Computed values

Ir(111) surface with a 1/4 ML (2×2) oxygen overlayer in fcc hollow sites, surface Ir atom (bonded to 9 Ir, and to C of the adsorbate; 1.3 Å below the adsorbate-free surface's top heavy atom; one of 3 alike) beside reacted hexafluorobutadiene (split into F (on Ir) and C4F5 (on Ir and O)), coverage 0.98 per nm² by PBEsol ΔSCF on r²SCAN+rVV10 geometries (remark: its lab check passed, but had no case like this; other products may be lower) => Ir 4f7/2 core-electron binding energy (CEBE) from E<sub>F</sub> on a scale anchored to one measured line 60.70 eV, XPS chemical shift of Ir 4f7/2 from the substrate component -0.10 eV